First-principles data

TASK on r2SCAN+rVV10 geometries run on Pt(111)/Pca2_1-Hf0.5Zr0.5O2(111)/Pt(111) junction in short circuit, 6 cation planes thick, ordered alloy, fcc Pt strained to fit the film, abrupt single-domain model, polarization counted from cubic fluorite, with 1/2 O removed and 1/2 N added for each outermost cation at its top interface, polarized toward the top interface (remark: not checked against measurements; an electrode reconstructed) finished: out-of-plane E-field in the film (negative if depolarizing) = -1.6 MV/cm